Calculated properties

amorphous multicomponent oxide with In, Ga and Zn cations in a mole ratio of 1:3:6, O atom (bonded to 2 Ga and 1 Zn at 1.85 to 1.93 Å), defect-free, melt-quenched sample 5
functional: HSE06 on r²SCAN geometries
remark: such values missed their lab check; a learned potential made the glass
C_Q (e²qQ/h) of ¹⁷O: 4.55 MHz

amorphous In-Zn mixed oxide with a molar In-to-Zn ratio of 1:2, O atom (bonded to 4 Zn; 3.26 Å from the defect) at an O vacancy (charge +2; the missing O was bonded to 1 In and 3 Zn; nearest metals Zn at 2.3 Å, In at 2.4 Å, Zn at 2.8 Å, Zn at 2.9 Å and Zn at 3.0 Å)
functional: LAK on r²SCAN geometries
remark: such values missed their lab check; a learned potential made the glass
C_Q (e²qQ/h) of ¹⁷O: 2.80 MHz

amorphous In-Ga mixed oxide with a molar In-to-Ga ratio of 1:1, O atom (bonded to 3 Ga; 3.08 Å from the defect) at an O vacancy holding one H (charge -1; as H on metal; the missing O was bonded to 3 In and 1 Ga; nearest metals Ga at 1.5 Å, In at 2.4 Å, In at 2.4 Å, In at 2.5 Å and Ga at 3.6 Å)
functional: LAK on r²SCAN geometries
remark: such values missed their lab check; a learned potential made the glass; it may ionize in a larger cell; metals trap two of the electrons, and in HSE06 such forms are almost never as stable as charge +1
C_Q (e²qQ/h) of ¹⁷O: 6.61 MHz

amorphous Ga2O3, O atom (bonded to 3 Ga; 3.60 Å from the defect) at an O vacancy holding one H (charge +1; as H on metal; the missing O was bonded to 3 Ga; nearest metals Ga at 1.9 Å, Ga at 2.1 Å, Ga at 2.1 Å, Ga at 3.0 Å and Ga at 3.2 Å)
functional: HSE06 on r²SCAN geometries
remark: such values missed their lab check; a learned potential made the glass
C_Q (e²qQ/h) of ¹⁷O: 4.66 MHz